{"formula": "HfNbZr2Ti2N6", "sg": "Pm", "case": "vanadium atom occupying a Zr lattice site (site 1 of 2), 1 in 4", "xc": "HSE06", "M_tot per cell [μ_B]": 1.454, "largest on-site spin moment [μ_B]": 1.714}
{"formula": "In3Al6CN8", "sg": "P1", "case": "far pair", "xc": "PBE+D3(BJ)", "M_tot per cell [μ_B]": 2, "largest on-site spin moment [μ_B]": 0.439}
{"formula": "CuGaW2O8", "sg": "P2", "case": "P atom occupying an O lattice site (site 4 of 4), 1 in 16", "xc": "r2SCAN", "remark": "doubtful", "M_tot per cell [μ_B]": 1, "largest on-site spin moment [μ_B]": 0.431}
{"formula": "ordered Sn0.5Si0.5O2", "sg": "I-4", "case": "F atom occupying an O lattice site, 12.5% F", "xc": "SCAN", "M_tot per cell [μ_B]": 1, "largest on-site spin moment [μ_B]": 0.456}
{"formula": "ordered CsMgBr1.5I1.5", "sg": "Pm", "case": "Te atom occupying an I lattice site (site 1 of 3), 16.7% Te", "xc": "HSE06", "remark": "doubtful", "M_tot per cell [μ_B]": 0.000, "largest on-site spin moment [μ_B]": 0.000}
{"formula": "ordered In0.5Ga0.5P", "sg": "P3m1", "case": "neutral P self-interstitial, 36-atom cell", "xc": "PBE", "remark": "doubtful: the moment doesn't fit the electron count, so bands are partly filled on this k-mesh", "M_tot per cell [μ_B]": 0.749, "largest on-site spin moment [μ_B]": 0.123}
{"formula": "beta-GaS", "sg": "P63/mmc", "case": "Hg substituting for Ga, 6.25% Hg", "xc": "r2SCAN+D3(BJ)", "remark": "doubtful: the moment doesn't fit the electron count, so bands are partly filled on this k-mesh", "M_tot per cell [μ_B]": 0.559, "largest on-site spin moment [μ_B]": 0.036}
{"formula": "LiCuBr2", "sg": "Pmn21", "case": "Cd atom occupying a Cu lattice site, 12.5% Cd", "xc": "PBEsol", "remark": "doubtful", "M_tot per cell [μ_B]": 0.926}
{"formula": "BN (boron nitride)", "sg": "P-6m2", "case": "Ge atom occupying a B lattice site (site 1 of 2), 1 in 18", "xc": "LDA", "M_tot per cell [μ_B]": 1, "largest on-site spin moment [μ_B]": 0.101}
{"formula": "Ti2MnCo", "sg": "Fm-3m", "case": "W atom occupying a Ti lattice site, 1 in 16", "xc": "PBEsol", "remark": "doubtful", "M_tot per cell [μ_B]": 1.924}
{"formula": "rock-salt NaBr", "sg": "Fm-3m", "case": "S substituting for Br, 1 in 16", "xc": "PBE", "M_tot per cell [μ_B]": 1, "largest on-site spin moment [μ_B]": 0.656}
{"formula": "ordered Ge1.5Si1.5N4", "sg": "C2", "case": "Sb atom occupying a Ge lattice site (site 1 of 2), 1 in 6", "xc": "r2SCAN", "M_tot per cell [μ_B]": 0.999, "largest on-site spin moment [μ_B]": 0.191}